Simulation summary

Q: What does PBEsol give for Sn randomly substituted for Al in ruthenium aluminide in Pm-3m, No. 221 (concentration 50% on the aluminum sublattice, 25.0 per 100 sites overall)?
A: The typical Al–Al nearest-neighbor distance is 3.01 Å, the typical d_NN(Al→Sn) is 3.06 Å, the typical d_NN(Al→Ru) is 2.60 Å, the typical Sn–Sn nearest-neighbor distance is 3.11 Å, the typical d_NN(Sn→Ru) is 2.65 Å and the typical Ru–Ru nearest-neighbor distance is 3.03 Å.